First-principles data

| crystal | symmetry | theory | Debye temperature from elastic wave velocities [K] |
|---|---|---|---|
| AgSn$_2$Br$_5$ | No. 15 | PBEsol | 139.2 |
| YSc$_2$InN$_4$ | No. 119 | PBEsol | 660.0 |